DFT results

DFT (PBE) predicts that orthorhombic Hf2CoNi2Si4 in Imm2, no. 44 has a volume of 15.6 Å³ per atom.

MACE-MPA-0 (machine-learned potential) gives tetragonal SrCaZr2O6 in P4/mmm, no. 123 a volume of 14.6 Å³ per atom.